Q: What does DFT-PBE give for CaMg2Al2N4 [P4/m]?
A: The formation energy per atom is -1.05 eV atom⁻¹.

Task: estimate the DFT-PBE result for Na3VSe4 [P-42_1c].
Answer: theoretical band gap E_g 0.65 eV

Q: What does DFT (r2SCAN) give for CaGeN2 [R-3m]?
A: The volumetric mass density is 5.21 g/cm^3, the energy relative to the most stable decomposition products is 309 meV atom⁻¹ and the cohesion energy is 4.38 eV atom⁻¹.

Q: What does r²SCAN+U give for NaMnVF6 [P4_2nm] (remark: the magnetic order is undecided)?
A: The maximum magnetic moment on an individual atom is 4.26 Bohr magnetons, the J_s is 0.00 T and the energy change from FM to the most stable non-FM ordering is 0.0 meV per magnetic atom.

Q: What does hybrid DFT (HSE06) give for Ba4Fe3HfO12 [Cm]?
A: The formation energy per atom is -2.36 eV atom⁻¹.

Q: What does DFT (r2SCAN) give for NdAu5As2 [P2_1/m]?
A: The volumetric mass density is 13.49 g/cm^3, the energy relative to the most stable decomposition products is 32 meV atom⁻¹ and the electronic density of states at the Fermi level N(E_F) is 0.16 per eV per atom.

Task: estimate the DFT (r2SCAN) result for PaAuSi [P-6m2].
Answer: volumetric mass density 12.34 g/cm^3, cohesion energy 5.32 eV atom⁻¹ and electronic density of states at the Fermi level N(E_F) 0.156 per eV per atom

Q: What does r²SCAN+rVV10 give for MgSi(OH)6 [P1]?
A: The net spin moment is 0.00 Bohr magnetons per atom.

Q: What does hybrid DFT (HSE06) give for CaMgCoH5 [P4/nmm]?
A: The theoretical band gap E_g is 1.35 eV.

Q: What does r²SCAN+U give for KYCo2O5 [P-421m]?
A: The volumetric mass density is 4.89 g/cm^3 and the energy relative to the most stable decomposition products is 42 meV atom⁻¹.

Task: estimate the r²SCAN+rVV10 result for RbNb3O2N4 [C2/c].
Answer: volumetric mass density 4.93 g/cm^3 and cohesion energy 6.24 eV atom⁻¹

Q: What does DD-RSH-CAM with spin-orbit coupling give for Ba(NH2)2 [C2/m]?
A: The theoretical band gap E_g is 5.56 eV.